With LDA on r2SCAN+rVV10 geometries, we obtain for a freestanding HfO₂ membrane with (011) faces and 12 cation layers, derived from the polar oIII polymorph (Pca2_1) (c as the polar axis, unpassivated) (remark: not checked against measurements; it may have no barrier to the lower form; only metastable) a vacuum level offset ΔE_vac (positive polar face minus negative polar face) of -2.69 eV. With PBEsol on r2SCAN+rVV10 geometries, we obtain for a freestanding Hf₀.₅Zr₀.₅O₂ membrane with (111) faces and 5 cation layers, derived from the polar oIII polymorph (Pca2_1) (P along c, Hf and Zr ordered on alternate planes, F⁻ adsorption on the positive side and F-for-O substitution on the negative side, 2 of each per 45 Å²) (remark: not checked against measurements; it may have no barrier to the lower form; only metastable) a vacuum level offset ΔE_vac (positive polar face minus negative polar face) of 0.11 eV.